Within LDA, SnBaO2 (P4mm, tetragonal) is found to have a calculated minimum direct band gap of 1.132 eV.